DFT results

Calculations on the (11-20) Al1 Ca3 Na3 P4 surface (P6₃mc, no. 186) (terminated by Na (out of NaCaP), with CaP (out of NaCaP) and NaCaAlP₂ beneath, from the bulk band edges) with DFT-HSE06 yield a conduction band minimum below the vacuum level of 0.95 eV.

Calculations on the (010) Al2 Cs2 O10 Si3 surface (Fdd2, no. 43) (AlO-terminated, with O beneath, from the bulk band edges) with DFT-HSE06 yield a conduction band minimum below the vacuum level of 1.45 eV.